{"compound": "Bi2 Rb2 Sc2 Se1", "space_group": "I4/mmm, tetragonal", "method": "PET-OMat-S (machine-learned potential)", "V/N [Å³ per atom]": 35.8}
{"compound": "Cu1 Mn4 Te8", "space_group": "F-43m, cubic", "method": "DFT-r2SCAN", "ρ_calc [g cm⁻³]": 6.233, "avg. NN distance rNN [Å]": 2.650, "a-axis lattice constant [Å]": 11.16, "average nearest-neighbor distance at the 6-coordinate Mn site [Å]": 2.745}
{"compound": "Hf1 P4 Zr3", "space_group": "P-3m1, trigonal", "method": "DFT-r2SCAN", "a-axis lattice constant [Å]": 3.697, "lattice constant c [Å]": 25.00, "ρ_calc [g cm⁻³]": 6.466, "avg. NN distance rNN [Å]": 2.610, "d_min(P–first shell) [Å]": 2.570, "largest P–ligand distance in the first coordination shell [Å]": 2.731}
{"compound": "Ti4GeC2Se", "space_group": "P-6m2", "system": "on the lattice of Ti4SnC2Se", "method": "DFT-PBEsol", "density of states within about 0.2 eV of the Fermi energy [states/eV per atom]": 0.429}
{"compound": "Ge1 Ni2 Si1 Ta2", "space_group": "Pmc21, orthorhombic", "method": "vdW-DF2", "heat of formation [eV atom⁻¹]": -0.31}
{"compound": "ZnAlNO", "space_group": "Pmc21", "method": "DD-PBE0", "calculated smallest direct gap [eV]": 4.272}
{"compound": "Cu2 Hf5 Pt2 Zr3", "space_group": "Cm, monoclinic", "system": "P = 3 GPa", "method": "DFT-r2SCAN", "V/N [Å³ per atom]": 18.8}
{"compound": "O8 Ti1 Zr3", "space_group": "I-42m, tetragonal", "method": "DFT-PBEsol", "direction-averaged hole mass mh (harmonic mean) [m0]": 1.583}
{"compound": "C2 Ti2 W1", "space_group": "P4/mbm, tetragonal", "method": "WC", "density of states within about 0.2 eV of the Fermi energy [states/eV per atom]": 0.263}
{"compound": "Cu7 Na1 O4", "space_group": "C2/m, monoclinic", "method": "vdW-DF-cx", "direction-averaged hole mass mh (harmonic mean) [m0]": 1.040}
{"compound": "F4 O2 Os1", "space_group": "P61, hexagonal", "system": "+0.5% isotropic strain within the (0001) plane", "method": "DD-RSH-CAM", "calculated VBM–CBM gap [eV]": 6.09}
{"compound": "Al4 As3 Ga2 N3", "space_group": "P3m1, trigonal", "system": "uniaxial [1-100] strain of -1.6%", "method": "DFT (LDA)", "density of states within about 0.4 eV of the Fermi energy [states/eV per atom]": 0.114}
{"compound": "Cl1 I5 K2 Na4", "space_group": "C2/m, monoclinic", "method": "DFT-HSE06", "calculated VBM–CBM gap [eV]": 4.50}
{"compound": "Ru3PtNi2", "space_group": "P3m1", "method": "DFT (LDA)", "net magnetic moment μ [Bohr magnetons per atom]": 0.16}
{"compound": "Al1 B1 Cu4 Ga2 S8", "space_group": "C2, monoclinic", "system": "under biaxial strain of -1.5% in the (001) plane, other dimensions fixed", "method": "DFT-HSE06", "avg. NN distance rNN [Å]": 2.151, "d_min(B–first shell) [Å]": 1.945, "largest B–ligand distance in the first coordination shell [Å]": 1.949}
{"compound": "Al1 Ce1 Ni1", "space_group": "P-62m, hexagonal", "system": "at the lattice parameters of CeNiCd", "method": "DFT-r2SCAN", "avg. NN distance rNN [Å]": 2.767, "average nearest-neighbor distance at the 12-coordinate Al site [Å]": 3.047}